Computed values

Calculations on UCoGeH2 (P63/mmc) with DFT-PBEsol yield a formation enthalpy of -0.4 eV atom⁻¹. Calculations on stannite-type Cu2GeHgS4 with r²SCANh yield a formation enthalpy of -0.4 eV atom⁻¹.